Within HSE06 with spin-orbit coupling, Pb4SnTe5 (R-3m) is found to have a ΔEg (smallest vertical gap minus band gap, HSE06 with SOC) of 0.00 eV and an Eg(HSE06) − Eg(HSE06+SOC) of 0.80 eV.
Zn3InGaO6 (R3m) was studied in HSE06 with spin-orbit coupling, where its ΔEg (smallest vertical gap minus band gap, HSE06 with SOC) equals 0.00 eV and its Eg(HSE06) − Eg(HSE06+SOC) equals 0.01 eV.
Mg2Si (magnesium silicide) (Fm-3m) was studied in HSE06 with spin-orbit coupling, where its ΔEg (smallest vertical gap minus band gap, HSE06 with SOC) equals 1.98 eV and its Eg(HSE06) − Eg(HSE06+SOC) equals 0.01 eV.
SrBi2O6 (P-31m) was studied in HSE06 with spin-orbit coupling, where its ΔEg (smallest vertical gap minus band gap, HSE06 with SOC) equals 0.13 eV and its Eg(HSE06) − Eg(HSE06+SOC) equals -0.04 eV.